Computed values

formula & space group & system & method & remark & base-10 logarithm of the solid solubility of hydrogen at 100 °C in atoms per matrix atom & base-10 logarithm of the solid solubility of hydrogen at 400 °C in atoms per matrix atom & base-10 logarithm of the solid solubility of hydrogen at 800 °C in atoms per matrix atom \\
\hline
RuO$_2$ & P4$_2$/mnm & hydrogen interstitial, under 1 bar of H2, if no compound forms & RPBE on rescaled r²SCAN geometries & not checked against measurements; run without spin, though r2SCAN would give the crystal moments & -4.6 & -4.1 & -3.9 \\
TaN & P-6m2 & hydrogen interstitial, under 1 bar of H2, if no compound forms & PBEsol on rescaled r²SCAN geometries & not checked against measurements & -16.7 & -11.0 & -8.4 \\
W$_2$C & P-31m & hydrogen interstitial, under 1 bar of H2, if no compound forms & RPBE on rescaled r²SCAN geometries & not checked against measurements & -12.9 & -8.6 & -6.5 \\
AuAl$_2$ & Fm-3m & hydrogen interstitial, under 1 bar of H2, if no compound forms & RPBE on rescaled r²SCAN geometries & not checked against measurements & -18.2 & -11.1 & -7.7 \\
Nb & Im-3m & interstitial H, under 1 bar of H2, if no compound forms & DFT-r2SCAN & beyond the dilute limit, so only a formal value & 3.3 & 0.6 & -0.7 \\
Re & P6$_3$/mmc & hydrogen interstitial, under 1 bar of H2, if no compound forms & RPBE on rescaled r²SCAN geometries & - & -7.2 & -5.5 & -4.7 \\